First-principles data

Crystal; Case; Theory; Remark; Harmonic ΔG_ads at 200 °C, 10 Pa [eV]; Harmonic ΔG_ads at 300 °C, 10 Pa [eV]; Harmonic ΔG_ads at 400 °C, 10 Pa [eV]
HN(CH3)2 on the (111) surface of rhodium; -; optB88-vdW//rev-vdW-DF2; the same calculation in rev-vdW-DF2 missed its lab check on binding energies; -0.14; 0.11; 0.37
H2O adsorbed on NiSi(111) exposing both Ni and Si atoms; -; rev-vdW-DF2; this method missed its lab check on binding energies; 0.52; 0.74; 0.96
SiFI3/t-WSi2(112) (Si-terminated); -; optB88-vdW//rev-vdW-DF2; the same calculation in rev-vdW-DF2 missed its lab check on binding energies; 0.48; 0.74; 1.01
SiO adsorbate on γ-phase TiAl(110) with Al termination; -; r2SCAN+rVV10//rev-vdW-DF2; "the same calculation in rev-vdW-DF2 missed its lab check on binding energies; some starts fell apart, so it may be short-lived; the slab's lower magnetic state isn't used"; -2.07; -1.82; -1.57
C2H6 adsorbed on Al/Ir-terminated IrAl(110); -; optB88-vdW//rev-vdW-DF2; the same calculation in rev-vdW-DF2 missed its lab check on binding energies; 0.67; 0.85; 1.03
CH2CNH on Ni-terminated delta-Ni2Si(100) (axes b < a < c); -; RPBE//rev-vdW-DF2; the same calculation in rev-vdW-DF2 missed its lab check on binding energies; 0.16; 0.43; 0.71
SiI4 on the Si-terminated C49-TiSi2(021) surface (a < c < b); -; rev-vdW-DF2; "this method missed its lab check on binding energies; some starts fell apart, so it may be short-lived"; 0.69; 0.95; 1.21
AlH2(iPr-amd) adsorbed on Al/Ni-terminated NiAl(110); iPr-amd: N,N'-diisopropylacetamidinate; optB88-vdW//rev-vdW-DF2; the same calculation in rev-vdW-DF2 missed its lab check on binding energies; -0.81; -0.53; -0.24